TiGeO4 (space group P-421m, no. 113)
functional: HISS
cell volume per atom: 9.6 A^3/atom